Calculated properties

| Compound | Space group | Method | Result |
|---|---|---|---|
| monoclinic SrNb2O6 | - | r2SCAN | electron polaron mass 5.7 m₀ |
| Zr3SnO8 | I-42m, no. 121 | r2SCAN | electron polaron mass 2.5 m₀; polaron effective mass m_p* (holes) 6.3 m₀ |
| SrTiGeO5 | P2_1/c, no. 14 | r2SCAN | electron polaron mass 3.8 m₀ |
| BaLaAgTeSe2 | Cmcm, no. 63 | r2SCAN+rVV10 and r2SCAN | electron polaron mass 1.5 m₀ |
| NH4Al(BH4)4 | Fddd, no. 70 | r2SCAN+rVV10 and r2SCAN | electron polaron mass 5.1 m₀ |
| SrMgH4 | Cmc2_1, no. 36 | r2SCAN | electron polaron mass 1.6 m₀ |
| CaPO3 | P2_1/c, no. 14 | r2SCAN | electron polaron mass 2.8 m₀ |
| pyrochlore Dy2Ti2O7 | - | r2SCAN | electron polaron mass 2.2 m₀ |